1. Ca3Mg2As2S2 (space group P21/m): r²SCAN formation energy per atom -1.70 eV per atom
2. Nb2W6Mn (space group P-3m1), double counting: fixed, bands: r2scan, kelvin: 600: r2SCAN+DMFT at 600 K with a fixed double counting, paramagnetic DMFT gap in the paramagnetic phase 0.0 eV, correlation-induced mass enhancement calculated with DMFT 1.10, linear specific-heat coefficient γ (DMFT, per f.u.) 9.8 mJ/(mol K²), DMFT long-time local moment along one axis in the paramagnetic state, maximum over sites 0.21 μ_B, maximum instantaneous local moment along a single axis (DMFT) 2.00 μ_B
3. AuGeP (space group P213): r2SCAN+rVV10 modulus of rigidity (G) 69 GPa, elastic modulus (E) 175 GPa
4. Mg7Rh4Sb7 (space group R3), without spin polarization: r2SCAN+rVV10 formation energy per atom -0.49 eV per atom
5. CrHf3N5 (space group P21/m): r²SCAN volume 12.1 Å^3/atom
6. Ca3Ga3As4 (space group P21/m): r²SCAN formation energy per atom -0.93 eV per atom
7. cubic Ag2O (space group Pn-3m): r²SCAN density ρ 7.15 g cm⁻³, E_coh per atom 3.01 eV per atom [observed: density = 7.2 g/cm³ (cubic, 298 K), cohesive energy = 849.32 kJ/mol (298 K)]
8. AgAsSe3 (space group C2): r2SCAN+rVV10 formation energy per atom -0.08 eV per atom